| formula | space group | system | method | result |
|---|---|---|---|---|
| rhombohedral In2Ga3Sb5(11-20) surface | R3m | 6.7 Å thick film | DFT (LDA) | ionization potential 4.7 eV |
| orthorhombic AlRe2Y2Sb(010) surface | Amm2 | 4.2 Å thick film | DFT-r2SCAN | surface energy 1.6 J/m² |
| tetragonal BaNi2As2 | I4/mmm | (101) surface, 11.5 Å film | DFT-PBEsol | surface energy 0.8 J/m² |
| α-PbO2-type GeO2(100) surface | Pbcn | 8.7 Å thick film | DFT-PBEsol | surface energy 1.7 J/m² |